BP (space group #216), shear plane (111), shear direction [-1-12], remaining stresses zero by r2SCAN → shortest B–P bond length at peak stress among bonds present in the unstrained crystal 1.88 Å, maximum B–P bond length at peak stress (bonds as defined in the unstrained crystal) 2.10 Å